First-principles data

At the r2SCAN+rVV10 level, A15 Cr3Ir ((001) in-plane biaxial strain of +1.5%) shows a DOS within ~0.2 eV of E_F of 1.458 states/eV per atom, a ΔE vs. the undeformed cell of 8.769 meV atom⁻¹ and a mean biaxial stress (tension positive) of 7.508 GPa.

According to DFT (r2SCAN), LaYAgAl (P4mm, no. 99) has a DOS within ~0.2 eV of E_F of 0.689 states/eV per atom and an average v_F of 3.351 10⁵ m/s.

At the hybrid DFT (HSE06) level, Ag3CuAl4 (Pmmm, no. 47) shows a DOS within ~0.2 eV of E_F of 0.272 states/eV per atom.

According to WC, Ti2ZnGa (P4/mmm, no. 123) has a DOS within ~0.2 eV of E_F of 0.928 states/eV per atom and an average v_F of 2.511 10⁵ m/s.

At the WC level, CuTa2Sb3 (P-4m2, no. 115) shows a DOS within ~0.2 eV of E_F of 0.546 states/eV per atom.

According to MN15-L, CsRuO3 (R-3m) has a DOS within ~0.2 eV of E_F of 0.470 states/eV per atom.

According to HISS, Ca3Zn3Hg (Imm2, no. 44) has a DOS within ~0.2 eV of E_F of 0.558 states/eV per atom.

At the DFT (r2SCAN) level, MgSc3C (Cmmm, no. 65) (remark: doubtful: the average over energy may be far from the value at the Fermi level itself, and can even change the other way) shows a DOS within ~0.2 eV of E_F of 1.053 states/eV per atom.